* monoclinic PbC$_{2}$N$_{2}$S$_{2}$ [C2/c, monoclinic], N$_\text{S}^{×}$, 28-atom host supercell: HSE06 calculated widest gap in the density of states around E$_{F}$ 2.006 eV, calculated energy gap between occupied and unoccupied states 1.562 eV, total spin magnetic moment of the cell 1 Bohr magnetons, maximum atom-resolved spin moment 0.279 Bohr magnetons
* tetragonal La$_{2}$Rh$_{4}$InSn$_{3}$ [P$\bar{4}$m2, tetragonal], Rh$_\text{i}^{×}$, 30-atom host supercell: PBEsol mean density of states in a window of roughly ±0.4 eV centred on E$_{F}$ 0.602 states/eV per atom
* orthorhombic Cu$_{2}$SiS$_{3}$ [Cmc2$_{1}$, orthorhombic], Zn$_\text{Cu}$, substitution level 1/12: r2SCAN+D3(BJ)-ATM total spin magnetic moment of the cell 1 Bohr magnetons, maximum atom-resolved spin moment 0.200 Bohr magnetons
* WB2 [R-3m], (11-20) surface, 11.7 Å film: r2SCAN+SOC mean density of states in a window of roughly ±0.2 eV centred on E$_{F}$ 0.200 states/eV per atom
* monoclinic Mg$_{2}$NiBr$_{6}$ [C2/m, monoclinic], two-dimensional structure, number of layers: 1: r2SCAN+D3(BJ) E$_{vac}$ − E$_{CBM}$ 4.89 eV
* orthorhombic Ag$_{2}$CuAl$_{4}$ [Imm2, orthorhombic]: PET-OMat-S (machine-learned potential) G$_{Hill}$ 22.81 GPa, E$_{Hill}$ 63.13 GPa, ν$_{VRH}$ 0.384, isotropic aggregate V$_{P}$ 4.581 km s⁻¹, v$_{t}$ (polycrystal) 1.988 km s⁻¹, elastic Debye temperature θ$_{D}$ 265.8 K
* cubic VRh$_{7}$ [Fm$\bar{3}$m, cubic], Va$_\text{Rh}^{×}$ (next to 10 Rh and 2 V), Rh-rich case, periodic cell with 32 atoms: HSE06 (remark: doubtful: it includes the strain energy of another functional's geometry) formation enthalpy 2.38 eV
* MgAs$_{2}$, (001)-cut slab, about 8 Å thick, with antimony in place of the outermost arsenic: HISS ionization potential (IP) 4.94 eV
* monoclinic Sc$_{4}$TeSe$_{5}$ [C2, monoclinic]: PBEsol heat of formation -1.57 eV/atom
* (001)-oriented orthorhombic Ni$_{5}$GeAs$_{2}$ surface [Immm, orthorhombic], d$_{slab}$ = 11.2 Å: HSE06 mean density of states in a window of roughly ±0.2 eV centred on E$_{F}$ 0.359 states/eV per atom
* (11$\bar{2}$0)-oriented trigonal SrLaCu$_{2}$As$_{2}$ surface [P$\bar{3}$m1, trigonal], d$_{slab}$ = 4.2 Å: PET-MAD-S 1.6 (machine-learned potential) γ$_{surf}$ 1.03 J m-2
* (110)-oriented tetragonal Ru$_{2}$CoCuAl$_{2}$ surface [P4/mmm, tetragonal], d$_{slab}$ = 8.2 Å: r2SCAN+rVV10 electron work function 4.89 eV
* (110)-oriented tetragonal AgBSe$_{2}$ surface [I$\bar{4}$2d, tetragonal], d$_{slab}$ = 6.0 Å: r2SCAN+D3(BJ)-ATM γ$_{surf}$ 0.35 J m-2
* (100)-oriented tetragonal MgLaPt surface [P4/nmm, tetragonal], d$_{slab}$ = 6.3 Å: TM electron work function 3.29 eV
* TiRh2Al3 [P4/mmm], (110) surface, 4.2 Å film: r2SCAN electron work function 4.53 eV
* trigonal Nb$_{3}$Mo$_{3}$CN$_{5}$ [P3m1, trigonal], V$_\text{N}^{×}$ (site 5 of 5), 48-atom cell, chemical potentials of the pure elements: MS-B86bl (remark: doubtful: it includes the strain energy of another functional's geometry) formation enthalpy 1.40 eV
* MgZr3N [Pmmm], neutral Zr vacancy (site 2 of 2), 30-atom cell: r2SCAN mean outward displacement of first-shell atoms from the defect site 0.080 angstrom, maximum displacement of a host atom from its unrelaxed position 0.090 angstrom
* tetragonal La$_{2}$AuZn$_{4}$Al$_{3}$ [P$\bar{4}$m2, tetragonal], La$_\text{Al}^{×}$ (4-fold site), 30-atom cell, chemical potentials of the pure elements: PBEsol formation enthalpy 0.94 eV
* tetragonal Y$_{2}$AuSi$_{2}$ [P4/mbm, tetragonal]: PBEsol atomic volume 19.7 A^3/atom
* trigonal Ag$_{5}$Cu [P$\bar{3}$m1, trigonal]: HSE12s calculated energy band gap 0.00 eV
* (110)-oriented orthorhombic NiGe surface [Pnma, orthorhombic], d$_{slab}$ = 5.8 Å: BEEF-vdW (remark: doubtful: it includes the strain energy of another functional's geometry) γ$_{surf}$ 1.50 J m-2
* rhombohedral Ca$_{2}$RuAgO$_{6}$ [R3, rhombohedral], Sr$_\text{Ca}$ (site 1 of 2), substitution level 1/14: PET-OMat-S (machine-learned potential) ΔE$_{sub}$ 0.25 eV
* 2H-BaNiO3 [P63/mmc], (11-20) surface, 8.4 Å film: r2SCAN+rVV10 ionization potential (IP) 5.22 eV
* monoclinic Ge$_{7}$C [Pm, monoclinic], Al$_\text{Ge}$ (site 3 of 7), substitution level 1/28: HSE06 ΔE$_{sub}$ -0.15 eV